Calculated properties

GGA-PBEsol gives Ni12Fe3Mn in P4/mmm (+1% uniaxial strain along [110], other dimensions held) an electronic DOS in a window of about ±0.4 eV centered on the Fermi energy of 0.843 states/eV per atom, a spin polarization near EF of -39.36 %, a maximum local spin moment of 3.239 Bohr magnetons, a strain energy Es of 1.270 meV per atom and a uniaxial stress (tension positive) of 3.764 GPa.

WC gives TiW3S6Se2 in R-3m an electronic DOS in a window of about ±0.4 eV centered on the Fermi energy of 0.556 states/eV per atom.

DFT-LDA predicts that Ba4MnCuSi6 in Fmm2 (remark: not the ground state) has an electronic DOS in a window of about ±0.4 eV centered on the Fermi energy of 0.584 states/eV per atom, a spin polarization near EF of -22.05 % and a maximum local spin moment of 3.133 Bohr magnetons.

BEEF-vdW predicts that LuBaP2O8 in P-3m1 (+1% biaxial strain in the (0001) plane) has an electronic DOS in a window of about ±0.4 eV centered on the Fermi energy of 0.834 states/eV per atom, a strain energy Es of 1.328 meV per atom and an average in-plane normal stress (+ tensile, − compressive) of 1.396 GPa.

AM05+SOC predicts that Zr4MoN3 in P63/mmc has an electronic DOS in a window of about ±0.4 eV centered on the Fermi energy of 0.615 states/eV per atom.

r²SCAN gives VNb4C3 in P6_3/mmc an electronic DOS in a window of about ±0.4 eV centered on the Fermi energy of 0.406 states/eV per atom, a spin polarization near EF of 31.84 % and a maximum local spin moment of 2.092 Bohr magnetons.

GGA-PBEsol predicts that In12C2P3N in P1 (+2.4% biaxial strain in the (001) plane, other dimensions held) has an electronic DOS in a window of about ±0.4 eV centered on the Fermi energy of 0.284 states/eV per atom, a strain energy Es of 9.387 meV per atom and an average in-plane normal stress (+ tensile, − compressive) of 2.918 GPa.

SCAN predicts that HfV8Mo2W in P3m1 has an electronic DOS in a window of about ±0.4 eV centered on the Fermi energy of 0.748 states/eV per atom.